{"compound": "Zn3SnHg2S6", "space_group": "P1, no. 1", "system": "-3.6% uniaxial strain along [100], other dimensions held", "method": "DFT-PBEsol", "energy relative to the unstrained cell [meV/atom]": 8.876, "uniaxial stress, positive in tension [GPa]": -3.475}
{"compound": "NiFe3O6", "space_group": "Cmmm, no. 65", "system": "-1.5% uniaxial strain along [001]", "method": "DFT-PBEsol", "remark": "doubtful", "energy relative to the unstrained cell [meV/atom]": 1.593, "uniaxial stress, positive in tension [GPa]": -3.906}
{"compound": "Zr2AuGa3", "space_group": "R-3m, no. 166", "system": "+2.4% biaxial strain in the (11-20) plane", "method": "PET-MAD-S 1.6 (machine-learned potential)", "energy relative to the unstrained cell [meV/atom]": 16.27, "mean in-plane stress, positive in tension [GPa]": 6.020}
{"compound": "3R-ScCuO2", "system": "+4.5% biaxial strain in the (0001) plane", "method": "DFT-PBEsol", "energy relative to the unstrained cell [meV/atom]": 31.84, "mean in-plane stress, positive in tension [GPa]": 8.922}